DFT results

Within r2SCAN-D4//ωB97X-D3(BJ), electron-impact cracking of AlOCl2 gas to AlCl2⁺ + O + 2e⁻ (remark: not checked against measurements) is found to have a 0 K thermochemical threshold energy of 12.55 eV.

Within ωB97M-V/SMD//B3LYP-D4 with no outer waters, aqueous [Zr(C2H3O2)(OH)(H2O)6]²⁺ (dodecahedral, singlet, ligand bound by 1 carboxyl O; ligand, in any protonation state: acetate) is found to have an IAO net charge q(Zr) of 1.79 e, an intrinsic atomic orbital charge on the acetate ligand of -0.50 e, a ⟨q_IAO⟩ of the H₂O ligands of 0.19 e, an IAO partial charge of the OH ligand of -0.41 e and an intrinsic atomic orbital (IAO) charge of the most positive hydrogen of 0.445 e.

Within LC-ωPBE, the •Ga≡N3 defect near the interface of SiO2 on polar-face GaN (0.7 Å into the GaN from interface 1, the Ga face, (0001), of GaN against SiO2, total charge 0, reaction: Ga• + H2O → Ga-OH + H) (remark: one path at one site in one model; the dangling bond's spin starts on another atom; the released atom ends up bonded, not free; more than one step, with one saddle converged; not checked against measurements) is found to have a relative energy of the transition state (zero: separated neutral dangling bond and H2O gas molecule) of 0.53 eV.

Within r²SCAN, the B_Si defect in VSi2 (P6_222, no. 180) is found to have a relaxation volume in a 243-site supercell of -6.2 Å³, a distance from the point-defect atom to the closest silicon atom of 2.32 Å and a Bader charge of the B defect atom of -0.80 e.

Within r2SCAN on r2SCAN+rVV10 geometries, a C atom (in C10H9Ru; bonded to H, 2 C and Ru; one of 9 alike) of the adsorbed product of the step RuCp2 → C10H9Ru* + H* (RuCp2 dissociates at a C-H bond of a ring) on bare Pt(111) (coverage 0.94 per nm²) (remark: the program warned about the relaxation's electronic state; the product may have lower forms) is found to have a Q_Bader of C (ground state) of -0.07 e and a difference between the highest and lowest initial-state C 1s shifts of like atoms of 0.59 eV.

Within r2SCAN-D4//ωB97X-D3(BJ), the gas-phase dissociative ionization e⁻ + PH2(NEtMe) → PH2⁺ + NEtMe + 2 e⁻ (remark: not checked against measurements) is found to have a 0 K thermochemical threshold energy of 12.60 eV.

Within r2SCAN+rVV10, the removal of one surface atom as TiO2(g) on TiN(100) + 22.4 O/nm² (adsorbed on the bare surface) (0.71 nm² cell) (remark: not checked against measurements; a rebuilt layer, which a real surface needn't reach; an upper bound; the slab may be too thin) is found to have a removal energy at the easiest site found, with any ligands taken from the surface of 8.51 eV.

Within r²SCAN, an O atom (bonded to 2 In and 1 Ga; 3.22 Å from the defect) at an O vacancy (charge 0; the missing O was bonded to 2 In and 1 Zn; nearest metals Zn at 1.6 Å, In at 1.9 Å, In at 1.9 Å, Ga at 3.3 Å and Zn at 3.6 Å) in a-InGaZnO4 (cooling rate 3 K/ps) (remark: such values missed their lab check; a learned potential made the glass) is found to have a NQCC C_Q for ¹⁷O of 5.72 MHz and an EFG tensor asymmetry of 0.43.

An O atom (bonded to 2 In, 1 Ga and 1 Zn; 3.08 Å from the defect) at interstitial H (charge +1; as a hydroxyl; nearest metals Ga at 2.4 Å, Ga at 2.7 Å, In at 2.7 Å, Zn at 2.8 Å and Ga at 2.9 Å) in amorphous In-Ga-Zn oxide (In:Ga:Zn = 2:3:1) was studied in r²SCAN (remark: such values missed their lab check; a learned potential made the glass), where its NQCC C_Q for ¹⁷O equals -3.32 MHz and its EFG tensor asymmetry equals 0.38.

Within HSE06 (relaxed in HSE06), one added water molecule (whole or as two hydroxyls) in amorphous In-Zn oxide (In:Zn = 1:3) (at a site beside a void where it rests at charge 0 as two hydroxyls, with O bonded to Zn at 2.05 Å, Zn at 2.10 Å, In at 2.15 Å, and O bonded to Zn at 2.04 Å, Zn at 2.08 Å, Zn at 2.10 Å) (remark: a learned potential made the glass; not checked against measurements, and a related check on crystals missed; one site in one model) is found to have an E(2 OH) − E(intact molecule) of -0.45 eV.

A Ga atom (neighbours O at 1.87, 1.89 and 1.89 Å; nearest metal Zn at 3.07 Å; 1.91 Å from the defect) with the most spin in its sphere at an O vacancy holding one H (charge 0; as H on metal; the missing O was bonded to 2 Ga and 1 Zn; nearest metals Ga at 1.9 Å, Ga at 1.9 Å, Zn at 2.0 Å, Ga at 3.6 Å and Ga at 3.6 Å) in amorphous GaZnO_x (Ga/Zn = 1/1) was studied in LAK on r2SCAN geometries (remark: a learned potential made the glass; it may ionize in a larger cell; this form is never the stable one in HSE06), where its s-projected atomic spin population (PAW sphere) equals 0.182 electrons, its on-site p spin magnetisation within the PAW radius equals 0.109 electrons and its n_d↑ − n_d↓ in the atom's PAW sphere equals -0.001 electrons.

Within r²SCAN, a Ga atom (neighbours O at 1.85, 1.86 and 1.88 Å; nearest metal Ga at 2.92 Å; 1.64 Å from the defect) with the most spin in its sphere at an O vacancy (charge +1; the missing O was bonded to 3 Ga; nearest metals Ga at 1.6 Å, Ga at 1.8 Å, Ga at 2.4 Å, Ga at 3.6 Å and Ga at 3.7 Å) in amorphous multicomponent oxide with In, Ga and Zn cations in a mole ratio of 1:4:1 (remark: a learned potential made the glass; this form is never the stable one in HSE06) is found to have a s-projected atomic spin population (PAW sphere) of 0.070 electrons, an on-site p spin magnetisation within the PAW radius of 0.089 electrons and a n_d↑ − n_d↓ in the atom's PAW sphere of 0.012 electrons.

the reaction Mo(acac)* → Mo(CH3C(O)CC(CH3)O)* + H* on Mo(110) (acac: acetylacetonate) was studied in RPBE//rev-vdW-DF2, where its E_a from the adsorbed reactant equals 0.54 eV.

The band of the O-H stretch of hydrogen-bonded OH bonded to Si (the 3rd highest in wavenumber of 3 such; one mode per cell) at the reacting site after the step O-H* + Si(nPr)(OMe)3 → O-Si(nPr)(OMe)2* + MeOH on (101)-oriented alpha-cristobalite SiO2 with 4.9 Q3 Si-OH surface sites per nm² (1.6 nm² cell) was studied in rev-vdW-DF2 (remark: such values missed their lab check in r2SCAN+rVV10; the product may have lower forms), where its band position (harmonic approximation) equals 3177 cm⁻¹.

Within HSE, the Ge_Si-v_N complex in β-Si3N4 (on the N site with 3 Si neighbours at a mean 1.73 Å, net spin 0 μB at charge +1 and 1 μB at charge 0, in a metastable form at charge +1) is found to have a configuration coordinate displacement ΔQ for the +1/0 transition of 2.22 amu^½ Å and a maximum displacement of any atom between the q = +1 and q = 0 geometries of 0.18 Å.

Within HSE, wurtzite GaN with 8.33% Ca and 8.33% Hf on the cation sublattice (stress-free, one quasi-random Ga40Ca4Hf4N48 cell) (remark: not checked against measurements) is found to have a kt2 (electromechanical coupling) of 3.6 %.

the gas-phase dissociative ionization e⁻ + AlMe2(OCH2CF3) → AlMe(OCH2CF3) + CH3⁺ + 2 e⁻ was studied in B2GP-PLYP-D3(BJ)//ωB97X-D3(BJ) (remark: not checked against measurements), where its 0 K thermochemical threshold energy equals 13.25 eV.

Within r2SCAN+rVV10, Zn_1 on Ta(110) (remark: this method missed its lab check on barriers) is found to have a hopping diffusion barrier E_hop along the lowest-barrier direction of 0.177 eV.

Within HSE, near-interface oxygen vacancy in a-HfO2/a-InGa3Zn2O8 (4.1 Å into the amorphous InGa3Zn2O8 from interface 1, at a site bonded to 1 Ga + 2 In) (remark: one site in one model; one charge is only metastable; the glass itself may hold the carrier; a nearby site is lower; a lower structure may be missing; this method missed its lab check) is found to have a (+2/0) charge transition level above the VBM of amorphous HfO2 of 2.53 eV and a trap depth below the conduction band of amorphous HfO2, +2/0 transition of 3.03 eV.

Within transition-state theory on optB88-vdW//r2SCAN+rVV10, the reaction O-H* + MoOCl4 → O-MoOCl3* + HCl at a full inhibitor layer of butylphosphonic acid (bound by BuPO3H2 + OH* → PC4H10O3* + H2O; 5.4 per nm²) on amorphous Al2O3 with 7.2 OH per 100 Å² of surface (1.11 nm² cell, gas at 10 Pa) (remark: not checked against measurements; from a constrained structure, not a true saddle; one patch of a glass that a learned potential made; the reference layer relaxed to a lower form; the slab has a lower form; with estimated vibrations) is found to have a log10 of the rate constant from the adsorbed state in s⁻¹ at 400 °C of -55.7.

Within r2SCAN+rVV10, layered hexagonal (held flat) AlN with Y on 16.7% of the cation sites (clamped to the wurtzite phase's (0001) plane at +2% biaxial strain, one quasi-random Al40Y8N48 cell) is found to have a volume per cation of 21.24 Å³, a ratio of lattice constants c/a of 1.380 and an average in-plane normal stress, (σ_1 + σ_2)/2, tension positive of -14.4 GPa.

Cl⁻ formation from gas-phase MnCl by electron attachment with loss of atomic Mn was studied in PBE0-D3(BJ)//ωB97X-D3(BJ) (remark: not checked against measurements), where its 0 K thermochemical threshold energy equals 0.23 eV.

Within RPBE//rev-vdW-DF2, AlHF adsorbed on Al-terminated Al3Ta(110) (remark: the same calculation in rev-vdW-DF2 missed its lab check) is found to have a reaction energy for formation from Al(s) and HF(g) of -1.48 eV.

Within transition-state theory with Eckart tunneling on r2SCAN-D4//ωB97X-D3(BJ), vapor-phase ligand exchange between MoO2I2 and SiH3N(CH3)2 giving MoO2(N(CH3)2)I and SiH3I (remark: not checked against measurements) is found to have a log10 k at 100 °C (high-pressure limit, k in cm³ molecule⁻¹ s⁻¹) of -22.6, a log10 k at 200 °C (high-pressure limit, k in cm³ molecule⁻¹ s⁻¹) of -21.2, a log10 k at 300 °C (high-pressure limit, k in cm³ molecule⁻¹ s⁻¹) of -20.3 and a log10 k at 400 °C (high-pressure limit, k in cm³ molecule⁻¹ s⁻¹) of -19.7.